{"compound": "Al₃InP₃Sb", "space_group": "R3m", "method": "DFT-LDA", "m_e* [mₑ]": 0.33}